Computed values

| crystal | space group | system | theory | result | expt. |
|---|---|---|---|---|---|
| InSb<sub>2</sub>S<sub>4</sub>I | C2/m | - | r2SCAN+rVV10 | lowest optical vibration at Γ 42 cm⁻¹; highest vibration at Γ, with the longitudinal shift 298 cm⁻¹; mean frequency of the polar vibrations 59 cm⁻¹ | - |
| Pt<sub>6</sub>PbO<sub>8</sub> | Pm-3 | - | DFT-r2SCAN | resistivity at 300 K of a square wire 8 nm wide in r2SCAN 25.2 μΩ cm | - |
| Al<sub>3</sub>IrTa<sub>2</sub>(11-20) surface | P6<sub>3</sub>/mmc | - | DFT-r2SCAN | surface energy 2.3 J/m2 | - |
| V<sub>2</sub>Bi<sub>24</sub>O<sub>41</sub>(001) surface | P222 | - | DFT-r2SCAN | surface energy 0.6 J/m2 | - |
| AlSi2 | I41/amd | - | DFT-r2SCAN | shear modulus 29 GPa; Young's modulus 78 GPa | - |
| Rh<sub>3</sub>NiSr<sub>2</sub>O<sub>8</sub> | R-3m | - | DFT-r2SCAN | bulk modulus 126 GPa | - |
| MoWSe<sub>2</sub>S<sub>2</sub>(001) surface | Pmc2<sub>1</sub> | - | r2SCAN+rVV10 | surface energy 0.2 J/m2 | - |
| monoclinic WO<sub>3</sub> | P2<sub>1</sub>/c | - | r2SCAN+U | calculated band gap 2.2 eV | band gap = 2.75 eV |
| Mg<sub>10</sub>N | C2/m | - | DFT-r2SCAN | phonon-limited resistivity at 300 K along the best direction 8.89 μΩ cm | - |
| Ta13Nb2 | P42/mnm | (001) surface | DFT-PBEsol | work function 4.1 eV | - |
| zircon-type LuPO4 | I41/amd | - | G0W0 with spin-orbit coupling | calculated band gap 9.2 eV | band gap = 8.27 eV (approximate value) |
| TlPS<sub>4</sub> | I-4 | - | r2SCAN+rVV10 | volume 25 Å³/atom | - |